{"formula": "monoclinic zirconium(IV) oxide", "sg": "P2_1/c", "case": "defect pair of a C substitutional on O and a Cl substitutional on O (C_O–Cl_O), charge 0, spin 1/2, on the O site with 4 Zr at a mean 2.21 Å and the O site with 3 Zr at a mean 2.09 Å, about C1 symmetry, nucleus: Zr with 6 O at 2.03 to 2.22 Å and 1 Cl at 2.44 Å, 4.71 Å from the atom with the most spin", "xc": "HSE06", "remark": "this charge is never the stable one", "local spin population from Voronoi analysis [electrons]": 0.012, "s-projected spin magnetization within the atom's PAW sphere [electrons]": 0.003, "integrated p spin density inside the atomic PAW sphere [electrons]": 0.001, "d-projected spin magnetization within the atom's PAW sphere [electrons]": 0.005}
{"formula": "a regular Al-O bond near the interface of Al2SiO5 on GaN(0001)", "case": "1.4 Å into the amorphous Al2SiO5 from interface 1, the Ga face, (0001), of GaN against Al2SiO5, total charge 0, reaction: among the atoms of Al-O + HF, a step that breaks O-H, O-Al, O-Al, Al-F, Al-O and Al-F and forms O-H, Al-O, Al-F and Al-O", "xc": "HISS", "remark": "one path at one site in one model; a more direct path may be much lower; an end point may not be fully relaxed; more than one step, with one saddle converged; the path dips below its end; not checked against measurements", "back-reaction barrier, E_b,rev [eV]": 0.73}
{"formula": "bare Mo(110)", "case": "surface Mo atom (bonded to 10 Mo, and to N of the adsorbate; 0.2 Å above the adsorbate-free surface's top heavy atom) beside intact adsorbed Mo(NMe2)4, coverage 0.89 per nm²", "xc": "RPBE ΔSCF on r2SCAN+rVV10 geometries", "remark": "its lab check passed, but had no case like this; partly dissociated, with a bond stretched by over 18%", "Mo 3d5/2 BE (vs. E_F, one-point calibration to experiment) [eV]": 227.91, "Mo 3d5/2 binding energy shift relative to the substrate peak [eV]": 0.02}
{"formula": "gallium mononitride", "case": "defect pair of a B substitutional on Ga and a missing N atom (B_Ga–V_N), μ_tot(q = +3) = 0 μB, μ_tot(q = +2) = 1 μB", "xc": "HISS", "remark": "one charge is never the lowest (negative U); this method missed its lab check", "(+3/+2) defect level above the top of the valence band [eV]": 1.35, "(+3/+2) defect level below the bottom of the conduction band [eV]": 2.71}
{"formula": "Mo((CH3)3CN)(N(CH3)2)2 adsorbed on Mo/Si-terminated tetragonal MoSi2(110)", "xc": "optB88-vdW//rev-vdW-DF2", "remark": "the same calculation in rev-vdW-DF2 missed its lab check", "ΔE_form (ref. Mo(s), CH4(g), NH3(g), H2(g)) [eV]": 3.94}
{"formula": "elementary step (CH3)3CNH2* → CH3C(CH2)(CH3)NH2* + H* on CH2CHCH2-covered Rh(111) with 3.0 preadsorbed CH2CHCH2 per nm²", "case": "A = 1.01 nm²", "xc": "harmonic transition-state theory on RPBE//rev-vdW-DF2", "remark": "any barrier to entering the layer is left out; may be too fast, as any rise to the separated fragments isn't counted", "decadic logarithm of the reactive sticking coefficient at 300 °C in the absence of blocking by the layer": -25.7}
{"formula": "gallium monophosphide", "case": "Pt substitutional on Ga (Pt_Ga), charge +1, spin 1, about Cs symmetry, nucleus: Ga with 4 P at 2.35 to 2.38 Å, 3.86 Å from the atom with the most spin, mean of 2 alike", "xc": "r2SCAN on HSE06 geometries", "remark": "the ground state is unsure", "local spin population from Voronoi analysis [electrons]": 0.025}
{"formula": "aqueous acid–base equilibrium [B(C2O4)(OH)(H2O)] ⇌ H⁺ + [B(C2O4)(OH)2]⁻", "case": "ligand, in any protonation state: oxalate", "xc": "ωB97M-V/SMD//B3LYP-D4 with 12 explicit outer waters", "remark": "this method missed its lab check; the method's mean absolute error on like measurements is 1.6 log units; a species often fell apart among outer waters", "acid dissociation exponent at 25 °C": 0.4, "standard Gibbs free energy change for the reaction at 25 °C [kJ/mol]": 2.0}